Computed values

Within HISS, orthorhombic Gd3Pd2Rh4In3 [Imm2] is found to have a N(E) within ~0.4 eV of E_F of 0.423 states/eV per atom, a spin polarization near the Fermi level of 3.77 % and a maximum site-projected spin moment of 7.126 μB.